Relaxed structures from a DFT study of one Se atom on free-standing graphene with a six-atom hole (one ring) whose 6 rim atoms are replaced by O

They can include metastable forms, forms that only their symmetry keeps from distorting, and reference structures, such as a clean host or a free molecule. Many lattices were held, and may come from another functional. Learned potentials proposed many of the starting structures, and made any amorphous part.

A sheet (60 C, 6 O and 1 Se atoms), relaxed in r2SCAN+rVV10:
67
Lattice="14.7365 0 0 -7.3683 12.7622 0 0 0 14" pbc="T T F"
O 12.273 1.431 5.827
O 4.905 11.331 5.826
C 3.648 0.705 5.919
C 6.129 0.707 5.935
O 2.448 1.411 5.914
C 4.892 1.402 5.926
O -0.004 2.828 5.91
C 2.43 2.804 5.924
C 4.9 2.832 5.932
C 7.369 2.833 5.948
C 12.302 2.815 5.943
C -1.213 3.515 5.937
C 1.211 3.508 5.925
C 3.659 3.532 5.933
C 6.124 3.541 5.939
C -1.232 4.938 5.947
C 1.227 4.935 5.938
C 3.675 4.952 5.944
C 6.132 4.968 5.941
C 8.598 4.971 5.95
C -0.001 5.658 5.941
C 2.449 5.66 5.949
C 4.911 5.671 5.947
C 7.365 5.689 5.943
C -2.457 7.092 5.947
C -0.003 7.074 5.942
C 7.367 7.105 5.941
C 9.817 7.103 5.95
C -3.694 7.81 5.945
C -1.236 7.795 5.941
C 1.229 7.792 5.948
C 6.136 7.825 5.945
C 8.596 7.828 5.937
C -3.709 9.231 5.933
C -1.244 9.222 5.938
C 6.155 9.248 5.935
C 8.58 9.255 5.924
C -2.469 9.931 5.931
C 0 9.93 5.947
C 4.934 9.948 5.941
O 7.364 9.935 5.908
C -4.938 9.959 5.923
O -4.92 11.352 5.913
C -2.477 11.361 5.926
C -3.72 12.058 5.919
C -1.239 12.056 5.935
C 8.615 0.718 6.006
C 7.373 1.421 5.954
C 9.831 2.832 5.985
C 8.599 3.545 5.954
C 11.077 3.539 5.984
C 11.058 4.956 5.977
C -2.454 5.661 5.958
C 9.819 5.674 5.963
C 2.451 7.089 5.962
C 4.914 7.102 5.956
C 3.689 7.807 5.974
C 1.231 9.218 5.952
C 3.708 9.224 5.982
C 2.462 9.93 5.983
C 0.005 11.342 5.953
C 1.247 12.045 6.005
C 9.828 1.428 6.053
C 2.46 11.335 6.052
C 11.127 0.751 6.27
C 3.759 12.012 6.269
Se 11.287 -0.001 8.174

A sheet (60 C, 6 O and 1 Se atoms, net moment 2 μB), relaxed in r2SCAN+rVV10:
67
Lattice="14.7365 0 0 -7.3683 12.7622 0 0 0 14" pbc="T T F"
C 3.645 0.702 5.913
C 6.126 0.707 5.92
C 8.609 0.707 5.919
C 11.09 0.704 5.903
O 2.443 1.411 5.91
C 4.888 1.402 5.919
C 7.367 1.42 5.92
C 9.846 1.402 5.912
O 12.289 1.412 5.877
O 0 2.823 5.897
C 2.431 2.805 5.913
C 4.9 2.829 5.921
C 7.368 2.828 5.92
C 9.835 2.829 5.912
C 12.304 2.804 5.903
C -1.214 3.507 5.909
C 1.213 3.509 5.909
C 3.659 3.532 5.919
C 6.127 3.537 5.921
C 8.608 3.537 5.917
C 11.077 3.532 5.912
C -1.23 4.934 5.917
C 1.229 4.936 5.916
C 3.675 4.952 5.92
C 6.134 4.966 5.921
C 8.602 4.966 5.919
C 11.06 4.952 5.919
C -2.451 5.659 5.92
C -0.001 5.658 5.918
C 2.45 5.659 5.92
C 4.914 5.67 5.921
C 7.368 5.686 5.92
C 9.821 5.67 5.92
C -2.454 7.091 5.921
C -0.001 7.075 5.921
C 2.453 7.091 5.921
C 4.917 7.102 5.92
C 7.368 7.103 5.917
C 9.818 7.102 5.92
C -3.693 7.809 5.919
C -1.235 7.795 5.921
C 1.234 7.795 5.922
C 3.692 7.809 5.921
C 6.138 7.825 5.916
C 8.598 7.826 5.917
C -3.709 9.229 5.914
C -1.241 9.224 5.919
C 1.24 9.224 5.922
C 3.708 9.229 5.92
C 6.155 9.252 5.91
C 8.581 9.253 5.909
C -2.468 9.932 5.915
C 0 9.932 5.921
C 2.467 9.932 5.922
O 7.367 9.938 5.897
C -4.937 9.957 5.906
C 4.936 9.956 5.913
O -4.922 11.349 5.883
C 0 11.341 5.921
C -2.479 11.359 5.914
C 2.479 11.359 5.919
O 4.924 11.351 5.912
C -3.724 12.057 5.906
C -1.242 12.054 5.92
C 1.241 12.054 5.92
C 3.722 12.059 5.912
Se 14.681 0.064 8.123

A sheet (60 C, 6 O and 1 Se atoms), relaxed in r2SCAN+rVV10:
67
Lattice="14.7365 0 0 -7.3683 12.7622 0 0 0 14" pbc="T T F"
O 6.718 9.77 5.921
C 5.864 9.184 6.793
Se 7.809 10.874 6.86
O 4.802 11.3 7.136
C 6.068 7.823 7.186
C 4.77 9.913 7.233
C 7.367 7.182 7.289
C 7.375 5.747 7.441
C 8.62 7.92 7.437
C 11.08 0.703 7.523
O 12.282 1.412 7.474
C 6.147 4.997 7.534
C 8.606 5.012 7.53
C 4.89 7.092 7.504
C 8.788 9.365 7.499
C 3.68 12.054 7.455
C 9.848 1.418 7.619
C 12.304 2.805 7.601
C 7.382 2.855 7.635
C 9.838 2.85 7.593
C 11.08 3.548 7.609
C 6.145 3.566 7.63
C 8.615 3.572 7.581
C 4.912 5.67 7.604
C 9.829 5.71 7.605
C 9.828 7.15 7.644
C 3.635 9.205 7.627
C 8.618 0.723 7.712
C 7.387 1.445 7.73
O 0.005 2.803 7.732
C 4.924 2.845 7.726
C -1.208 3.494 7.705
C 3.673 3.527 7.748
C 3.681 4.944 7.723
C 11.065 4.969 7.671
C 3.663 7.787 7.659
C 2.458 11.359 7.674
C 6.158 0.724 7.83
O 2.479 1.394 7.823
C 4.925 1.42 7.815
C 2.448 2.791 7.787
C 1.223 3.485 7.774
C -1.222 4.918 7.792
C 1.235 4.912 7.811
C 2.451 5.639 7.787
C -2.438 5.651 7.782
C 2.446 7.069 7.804
C 2.434 9.93 7.762
C 1.246 12.068 7.784
C 3.692 0.709 7.877
C 0.008 5.636 7.857
C -2.432 7.075 7.891
C 0.01 7.054 7.932
C -3.658 7.801 7.865
C 1.235 7.779 7.904
C 1.237 9.213 7.902
C -4.771 9.924 7.924
C 0.026 11.348 7.918
C -1.199 12.071 7.935
C -1.212 7.78 7.979
C -3.598 9.207 8.027
C -1.192 9.213 8.035
C 0.024 9.933 7.971
O -4.809 11.322 8.032
C -2.415 11.364 8.018
C -3.644 12.072 7.973
C -2.39 9.932 8.079

A sheet (60 C, 6 O and 1 Se atoms), relaxed in r2SCAN+rVV10:
67
Lattice="14.7365 0 0 -7.3683 12.7622 0 0 0 14" pbc="T T F"
O 6.715 9.566 5.504
C 6.079 9.24 6.514
O 4.844 11.327 6.81
C 4.85 9.981 6.921
C 3.691 12.072 7.014
C 11.091 0.717 7.079
O 12.292 1.414 7.067
C 12.317 2.81 7.139
C 4.937 7.103 7.148
C 3.698 7.812 7.148
C 6.149 7.819 7.054
C 3.679 9.245 7.13
C 2.458 11.369 7.127
C 8.615 0.72 7.2
C 7.379 1.435 7.249
C 9.854 1.416 7.158
O 0.016 2.825 7.226
C 7.382 2.845 7.244
C 9.848 2.844 7.178
C -1.197 3.507 7.191
C 11.09 3.542 7.162
C 8.621 3.556 7.219
C -1.211 4.938 7.212
C 1.249 4.935 7.24
C 6.152 4.982 7.235
C 8.616 4.984 7.231
C 11.075 4.964 7.189
C -2.432 5.664 7.211
C 0.017 5.658 7.228
C 2.467 5.66 7.238
C 4.927 5.676 7.235
C 7.382 5.709 7.236
C 9.838 5.686 7.209
C -2.433 7.094 7.25
C 0.017 7.079 7.235
C 2.474 7.096 7.206
C 7.382 7.138 7.22
C 1.245 7.804 7.222
C 1.234 9.231 7.215
C 2.447 9.95 7.167
C 1.234 12.07 7.198
C 6.143 0.719 7.297
C 4.905 1.412 7.325
C 2.45 2.804 7.316
C 4.919 2.837 7.297
C 1.229 3.509 7.261
C 3.674 3.536 7.3
C 6.144 3.55 7.259
C 3.69 4.956 7.263
C 9.837 7.12 7.269
C -3.663 7.812 7.294
C -1.213 7.8 7.254
C -1.218 9.228 7.278
C -2.433 9.94 7.332
C 0.007 9.942 7.251
C 0.005 11.352 7.255
C -1.225 12.067 7.307
C 3.667 0.707 7.387
O 2.464 1.415 7.384
C 8.626 7.855 7.374
C -3.658 9.23 7.356
C -2.45 11.366 7.369
C -4.861 9.941 7.534
C -3.692 12.06 7.451
O -4.856 11.335 7.605
C 8.668 9.257 7.706
Se 7.21 10.157 8.496

A sheet (60 C, 6 O and 1 Se atoms, net moment 2 μB), relaxed in r2SCAN+rVV10:
67
Lattice="14.7365 0 0 -7.3683 12.7622 0 0 0 14" pbc="T T F"
C 3.646 0.705 5.921
C 6.128 0.71 5.926
C 8.611 0.71 5.924
C 11.092 0.707 5.909
O 2.446 1.415 5.916
C 4.89 1.405 5.926
C 7.369 1.423 5.926
C 9.848 1.405 5.917
O 12.291 1.415 5.881
O 0.002 2.824 5.915
C 2.434 2.808 5.92
C 4.902 2.832 5.926
C 7.37 2.832 5.925
C 9.837 2.832 5.917
C 12.306 2.807 5.91
C -1.212 3.51 5.92
C 1.215 3.512 5.92
C 3.662 3.535 5.925
C 6.129 3.54 5.926
C 8.61 3.54 5.923
C 11.078 3.535 5.918
C -1.228 4.937 5.926
C 1.231 4.938 5.926
C 3.677 4.955 5.927
C 6.136 4.969 5.926
C 8.604 4.969 5.925
C 11.062 4.954 5.925
C -2.449 5.661 5.927
C 0.001 5.661 5.928
C 2.452 5.662 5.928
C 4.916 5.673 5.927
C 7.37 5.689 5.926
C 9.823 5.673 5.926
C -2.452 7.094 5.928
C 0.001 7.078 5.929
C 2.455 7.094 5.929
C 4.919 7.105 5.927
C 7.37 7.106 5.925
C 9.82 7.105 5.926
C -3.691 7.812 5.926
C -1.233 7.798 5.928
C 1.236 7.798 5.929
C 3.694 7.812 5.928
C 6.14 7.829 5.924
C 8.6 7.829 5.924
C -3.707 9.232 5.922
C -1.239 9.227 5.926
C 1.242 9.227 5.929
C 3.71 9.232 5.928
C 6.157 9.256 5.92
C 8.583 9.256 5.919
C -2.466 9.935 5.922
C 0.001 9.935 5.928
C 2.469 9.935 5.929
O 7.369 9.941 5.911
C -4.934 9.96 5.915
C 4.938 9.959 5.923
C 0.001 11.344 5.928
O -4.92 11.352 5.896
C -2.477 11.362 5.922
C 2.48 11.362 5.926
O 4.926 11.354 5.922
C -3.722 12.06 5.916
C -1.24 12.057 5.926
C 1.243 12.057 5.926
C 3.724 12.062 5.92
Se 14.573 0.191 8.119
